DFT results

| compound | symmetry | system | method | remark | result |
|---|---|---|---|---|---|
| BaPd2Ge | P63/mmc | neutral Ge vacancy, 32-atom supercell | r2SCAN | - | DOS near E_F (about ±0.4 eV) 0.529 states/eV per atom |
| δ-Al3Ni2 | P-3m1 | Fe substituting for Ni, 1 in 18 | HSE06 | - | DOS near E_F (about ±0.4 eV) 0.246 states/eV per atom |
| BaCaCu2Si2 | P-3m1 | Si-site Bi, 1 in every 8 substituted | MS-B86bl | doubtful | DOS near E_F (about ±0.4 eV) 0.511 states/eV per atom |
| Ni4AgIn | F-43m | Ni-site Au, 1 in every 16 substituted | r2SCAN | not the ground state; doubtful | DOS near E_F (about ±0.4 eV) 0.977 states/eV per atom |
| Au8Ag3 | C2/m | - | r2SCAN+SOC | - | DOS near E_F (about ±0.4 eV) 0.273 states/eV per atom |
| V2Fe3Si | P63/mmc | - | PBEsol | - | DOS near E_F (about ±0.4 eV) 1.157 states/eV per atom; degree of spin polarisation around E_F 1.04 %; Voigt–Reuss–Hill shear modulus 122.9 GPa; isotropic Young's modulus in the Voigt–Reuss–Hill (VRH) scheme 313.0 GPa; elastic stiffness constant C11 432.9 GPa; elastic stiffness constant C12 139.2 GPa |
| Y2Pd4GaSn3 | C222 | Pd-site Cu (site 2 of 3), 1 in every 12 substituted | r2SCAN+SOC | - | DOS near E_F (about ±0.4 eV) 0.453 states/eV per atom |
| Ni3Si | Pm-3m | - | AM05 | - | DOS near E_F (about ±0.4 eV) 0.627 states/eV per atom |
| Nb2S3 | C2/m | - | r2SCAN | - | DOS near E_F (about ±0.4 eV) 0.381 states/eV per atom |
| LaAlPbGe | P3m1 | - | LDA (VWN) | - | DOS near E_F (about ±0.4 eV) 0.487 states/eV per atom |
| Sc6CuTe2 | P-62m | neutral Cu-on-Te antisite, 27-atom supercell | PBEsol | - | DOS near E_F (about ±0.4 eV) 1.255 states/eV per atom |
| MgSc3Au2 | Pmc21 | - | HSEsol | - | DOS near E_F (about ±0.4 eV) 0.454 states/eV per atom |